## Ni2CuZn (space group I4/mmm)
r2SCAN meta-GGA results
E_form: -0.10 eV atom⁻¹

## SrIr2P2 (space group C2/c)
r2SCAN meta-GGA results
E_form: -0.97 eV atom⁻¹

## Sr3Si5 (space group P-62m)
r2SCAN meta-GGA results
E_form: -0.44 eV atom⁻¹

## C22H16O2 (space group P1)
r2SCAN+rVV10 results
E_form: -0.07 eV atom⁻¹

## Sn2TeSe (space group Pmc21)
r2SCAN+rVV10 results
E_form: -0.36 eV atom⁻¹

## C10H15Cl2N3Zn (space group P-1)
r2SCAN+rVV10 results
E_form: -0.23 eV atom⁻¹

## VWMo6 (space group P4/mmm)
r2SCAN meta-GGA results
E_form: -0.06 eV atom⁻¹

## ScTi2Mn9 (space group R-3m)
r2SCAN meta-GGA results
E_form: -0.03 eV atom⁻¹